Calculations on TaRuSb [F-43m] with r2SCAN+rVV10 yield a compression modulus of 197 GPa.
Calculations on CaCu [P21/m, no. 11] with r2SCAN meta-GGA yield a compression modulus of 40 GPa.